Computed values

Experimentally, GaAs (cubic, F-43m) has a bulk modulus of 75 GPa. At the GFN1-xTB (tight binding) level, SC16 GaAs shows a bulk modulus of 54 GPa. At the hybrid DFT (HSE06) level, Au$_2$Nb$_3$ in I4/mmm shows a calculated band gap of 0.0 eV. According to MS0, WSBr$_4$ in P$\bar{1}$ (at the lattice parameters of WSCl$_4$) has a median energy of the optical transitions of 3.377 eV. According to hybrid DFT (HSE06), CaIn2SiO6 in Cc (-1.2% biaxial strain in the (001) plane) has a calculated smallest direct gap of 3.868 eV. At the HSE06+D3 level, C2H5F6N2As in P21/c shows a volume of 11 Å³ per atom. According to HISS, C$_{10}$H$_{10}$Br$_4$ in P2$_1$/c has a calculated smallest direct gap of 4.354 eV. According to OFR2, La$_3$MgO in Pm$\bar{3}$m (uniaxial strain ε = -2% along [001]) has a density of states within about 0.2 eV of the Fermi level of 0.781 states/eV per atom. At the optB86b-vdW level, PdAuCu2In8 in I4/mmm (remark: doubtful: it includes the strain energy of another functional's geometry) shows an energy of formation of -0.1 eV per atom. According to DFT (r2SCAN), Hf4InC3 in P63/mmc has a volume of 15 Å³ per atom. According to PET-OMat-S (machine-learned potential), CeNa$_2$N$_2$ in P$\bar{3}$m1 has an elastic constant C44 of 40.48 GPa, a Poisson's ratio (Hill average) of 0.209, a longitudinal speed of sound in a polycrystal of 4.754 km/s, a transverse speed of sound in a polycrystal of 2.884 km/s and an elastic Debye temperature of 377.4 K. At the BEEF-vdW level, Zn$_2$HgBeS$_4$ in R3m shows a lowest optical phonon at the zone centre (negative if imaginary) of 29.02 cm⁻¹. According to LAK, VHfSi in P4/nmm has an energy of formation of -0.8 eV per atom.